First-principles data

A 2D sheet of tetradymite Bi2Te2S (2 layers) was studied in r²SCAN, where its ionization potential (IP) equals 5.42 eV.